{"formula": "Y2SiO7C", "sg": "P-1", "case": "point defect v_Y×, Wyckoff position 2i (0.24, 0.33, 0.31), Y-rich limit", "xc": "r2SCAN", "energy of formation [eV]": 15.02}
{"formula": "Pt2Ni2La3Ge4", "sg": "Immm", "case": "point defect v_La×, Wyckoff 4j, x = 0.5, y = 0, z = 0.35, lanthanum-rich growth", "xc": "r2SCAN", "energy of formation [eV]": 4.53}
{"formula": "Cu2Sr3O5", "sg": "Immm", "case": "point defect v_Cu×, μ_Cu at the Cu-rich limit", "xc": "r2SCAN", "energy of formation [eV]": 1.77}
{"formula": "WCu3O6", "sg": "Pa-3", "case": "point defect v_O×, Wyckoff position 24d at (0.09, 0.72, 0.7), in the O-rich limit", "xc": "r2SCAN", "energy of formation [eV]": 2.99}
{"formula": "LaAl3B4O12", "sg": "R32", "case": "point defect v_La×, μ_La at the La-rich limit", "xc": "r2SCAN", "energy of formation [eV]": 14.54}
{"formula": "SrAl2O7B2", "sg": "R-3c", "case": "point defect v_O×, 6a position, fractional coordinates 0, 0, 0.25, oxygen-rich environment", "xc": "r2SCAN", "energy of formation [eV]": 5.86}
{"formula": "MnLa4OSe6", "sg": "P63mc", "case": "point defect v_Se×, Wyckoff position 6c at (0.12, 0.88, 0.06), Se-rich limit", "xc": "r2SCAN", "energy of formation [eV]": 3.85}
{"formula": "ordered Sb2Se1.5S1.5", "sg": "Pmc21", "case": "point defect v_S×, 2b site (0.5, 0.45, 0.27), under S-rich conditions", "xc": "r2SCAN+rVV10", "energy of formation [eV]": 1.79}
{"formula": "ordered Cd0.125Zn0.875Se", "sg": "F-43m", "case": "point defect v_Cd×, μ_Cd at the Cd-rich limit", "xc": "r2SCAN", "energy of formation [eV]": 3.40}
{"formula": "Nd2GeO5", "sg": "P21/c", "case": "point defect v_Nd×, 4e site (0.03, 0.13, 0.23), under Nd-rich conditions", "xc": "r2SCAN", "energy of formation [eV]": 12.44}
{"formula": "NaCl-type scandium bismuthide", "case": "point defect v_Bi×, μ_Bi at the Bi-rich limit", "xc": "r2SCAN+rVV10", "energy of formation [eV]": 3.20}
{"formula": "Al10V", "sg": "Fd-3m", "case": "point defect Va_Al×, Wyckoff position 16d at (0.5, 0.5, 0.5), in the Al-rich limit", "xc": "r2SCAN", "energy of formation [eV]": 0.84}
{"formula": "EuMgH4", "sg": "Cmc21", "case": "neutral Mg vacancy, Mg-rich", "xc": "r2SCAN", "energy of formation [eV]": 1.49}
{"formula": "BiTb2O2", "sg": "I4/mmm", "case": "point defect v_O×, μ_O at the O-rich limit", "xc": "r2SCAN", "energy of formation [eV]": 6.48}
{"formula": "YGaS3", "sg": "Ama2", "case": "neutral S vacancy, site 4b at 0.25 0.39 0.71, S-rich", "xc": "r2SCAN+rVV10", "energy of formation [eV]": 3.02}
{"formula": "barium hexafluorostannate", "sg": "R-3", "case": "point defect v_Ba×, μ_Ba at the Ba-rich limit", "xc": "r2SCAN", "energy of formation [eV]": 16.42}
{"formula": "Ni2BiBP2O10", "sg": "P21/m", "case": "point defect v_Ni×, μ_Ni at the Ni-rich limit", "xc": "r2SCAN+U", "energy of formation [eV]": 5.62}
{"formula": "Ag2TeS3", "sg": "Cc", "case": "neutral Ag vacancy, site 4a at 0.0 0.28 0.46, Ag-rich", "xc": "r2SCAN", "energy of formation [eV]": 1.06}
{"formula": "Al5W", "sg": "P6322", "case": "point defect v_W×, μ_W at the W-rich limit", "xc": "r2SCAN", "energy of formation [eV]": 2.94}
{"formula": "LaIrSi-type PtBaAs", "case": "point defect v_As×, μ_As at the As-rich limit", "xc": "r2SCAN+rVV10", "energy of formation [eV]": 3.27}
{"formula": "perovskite YGaO3", "sg": "Pnma", "case": "neutral Ga vacancy, Ga-rich", "xc": "r2SCAN", "energy of formation [eV]": 9.33}
{"formula": "Fe2(SeO3)3", "sg": "P63/m", "case": "neutral Fe vacancy, Fe-rich", "xc": "r2SCAN+U", "energy of formation [eV]": 7.27}
{"formula": "ZrRuAs", "sg": "P-62m", "case": "neutral Ru vacancy, Ru-rich", "xc": "r2SCAN", "energy of formation [eV]": 0.80}
{"formula": "CrVO4-type TiPO4", "sg": "Cmcm", "case": "neutral P vacancy, P-rich", "xc": "r2SCAN+U", "energy of formation [eV]": 5.93}
{"formula": "BaB2S3O13", "sg": "Pnma", "case": "point defect v_O×, Wyckoff position 4c at (0.05, 0.25, 0.96), O-rich limit", "xc": "r2SCAN", "energy of formation [eV]": 2.24}
{"formula": "RhEr2Si3", "sg": "P63/mmc", "case": "point defect v_Si×, μ_Si at the Si-rich limit", "xc": "r2SCAN", "energy of formation [eV]": 2.62}
{"formula": "Cd3ZnTe4", "sg": "P-43m", "case": "neutral Te vacancy, Te-rich", "xc": "r2SCAN+rVV10", "energy of formation [eV]": 2.64}
{"formula": "PbSnS3", "sg": "Pnma", "case": "neutral S vacancy, site 4c at 0.29 0.25 0.71, S-rich", "xc": "r2SCAN+rVV10", "energy of formation [eV]": 1.72}
{"formula": "InPd2Pr2", "sg": "P4/mbm", "case": "point defect v_Pd×, μ_Pd at the Pd-rich limit", "xc": "r2SCAN", "energy of formation [eV]": 1.48}
{"formula": "graţianite (MnBi2S4)", "case": "point defect v_Mn×, 2a position, fractional coordinates 0, 0, 0, manganese-rich environment", "xc": "r2SCAN", "energy of formation [eV]": 2.82}
{"formula": "Ag5LaLi4", "sg": "P4/mmm", "case": "point defect v_Ag×, Ag-rich environment, lattice site 2h, frac. coords 0.5 0.5 0.32", "xc": "r2SCAN", "remark": "Another defect let the crystal relax to a form that is 5 meV per atom lower, so the crystal may be unstable, though in a metal so small a gain may come from the sampling of k-points", "energy of formation [eV]": 0.67}
{"formula": "CaSr5O6", "sg": "C2/m", "case": "point defect v_Sr×, 4g position, fractional coordinates 0, 0.33, 0, Sr-rich chemical potential", "xc": "r2SCAN", "energy of formation [eV]": 8.12}